Computed values

CrHfCN (space group I-4m2), 1 + 1 superlattice
functional: PBEsol
mean atomic volume: 10.3 Å^3/atom